Computed values

formula	space group	case	method	remark	formation energy [eV]
TiCrAl₆	#123	point defect Cr_Al[0] (next to 8 Al, 2 Cr and 2 Ti), 32-atom cell, μ_i = μ_i(pure element)	DFT-PBEsol	-	1.39
Mg₂La	#194	point defect La_Mg[0] (site 2 of 2), La-rich limit, 36-atom supercell	rev-vdW-DF2	doubtful: it includes the strain energy of another functional's geometry	0.20
Ti₅TaIr₂	#115	point defect Ti_Ta[0], 32-atom cell, μ_i = μ_i(pure element)	DFT-HSE06	doubtful: it includes the strain energy of another functional's geometry	0.04
Zn₃Se₂Te	#156	point defect Se_Te[0], 24-atom cell, μ_i = μ_i(pure element)	DFT-HSE06	doubtful: it includes the strain energy of another functional's geometry	-0.67
La₃CoGa₃Ge₂	#157	point defect V_Ge[0], 27-atom cell, μ_i = μ_i(pure element)	DFT-HSE06	doubtful: it includes the strain energy of another functional's geometry	1.63
Al6P2As3Sb	Pmm2	neutral As-on-Al antisite (site 4 of 6), 24-atom cell, from the pure elements	DFT-r2SCAN	-	2.76
BiSb2GaSe6	-	neutral Sb vacancy (5-fold site) in a sheet, 20-atom cell, from the pure elements	DFT-PBEsol	-	1.29
Na₃BrI₂	#71	point defect I_Br[0], 30-atom cell, μ_i = μ_i(pure element)	DFT-PBEsol	-	0.48
Mg2Cd3HgS6	Cm	neutral Hg-on-Mg antisite (site 2 of 2), 36-atom cell, from the pure elements	DFT (LDA)	doubtful: it includes the strain energy of another functional's geometry	2.32
K₂TlAsCl₆	#146	point defect Tlᵢ[0], 30-atom cell, μ_i = μ_i(pure element)	DFT-r2SCAN	-	0.81
Ca₂BN	#12	point defect V_Ca[0] (3-fold site), 24-atom cell, μ_i = μ_i(pure element)	DFT-r2SCAN	-	2.47
Y₃Rh₉Sn₃Si₂	#189	point defect V_Si[0], 34-atom cell, μ_i = μ_i(pure element)	DFT-PBEsol	-	3.37
RbGaBiH	#156	point defect V_H[0], 36-atom cell, μ_i = μ_i(pure element)	MACE-MPA-0 (machine-learned potential)	-	0.52
Pd7Ag6	R-3m	neutral Ag vacancy (8-fold site), 52-atom cell, Pd-rich	TM	doubtful: it includes the strain energy of another functional's geometry	1.65
Hf₄ZrSSe₉	#156	point defect Hᵢ[0], 45-atom cell, μ_i = μ_i(pure element)	r²SCAN+D3(BJ)-ATM	doubtful: it includes the strain energy of another functional's geometry	1.24
Ca₂LaCu	#99	point defect V_Ca[0] (13-fold site), 32-atom cell, μ_i = μ_i(pure element)	DFT-HSE06	doubtful: it includes the strain energy of another functional's geometry	0.94